Calculated properties

(001) Ba5Bi2O2 surface (#12), 15.5 Å thin film
functional: DFT-r2SCAN
calculated direct band gap: 1.255 eV